First-principles data

| Crystal | Symmetry | Method | Formation energy [eV/atom] |
|---|---|---|---|
| triclinic LaHfO$_{2}$(AsO$_{4}$) | P$\bar{1}$ | r²SCAN+rVV10 | -3.0 |
| ZrNbC2 | R-3m | r2SCAN | -0.8 |
| L12 MnNi$_{3}$ | - | r2SCAN | -0.2 |
| LN-type ZnSnO$_{3}$ | - | r2SCAN | -1.7 |
| BeGa2Te2 | Pnna | r²SCAN+rVV10 | -0.3 |
| orthorhombic V(AsO$_{4}$)F | Pnma | r²SCAN+U+rVV10 | -2.0 |
| monoclinic MgB$_{2}$O$_{4}$ | P2$_{1}$/c | r2SCAN | -2.7 |
| trigonal Ag$_{2}$AlSn$_{3}$Ge$_{3}$ | P$\bar{3}$m1 | r2SCAN | 0.1 |